Simulation summary

the (10-16)[1-210] symmetric tilt grain boundary in hcp Hf by RPBE (remark: the same calculation in r2SCAN missed its lab check) → γGB 0.855 J/m2